DFT results

Calculations on Ca2AuGa12 in P4/mmm, no. 123 with DFT-r2SCAN yield a real part of the dielectric function at 633 nm of 2.0 and an ε_2 at 633 nm of 29. With DFT-r2SCAN, we obtain for Sc5Sn3 in P63/mcm, no. 193 an average Bader volume per Sc atom of 14.6 Å^3 and an average Bader volume per Sn atom of 38.1 Å^3.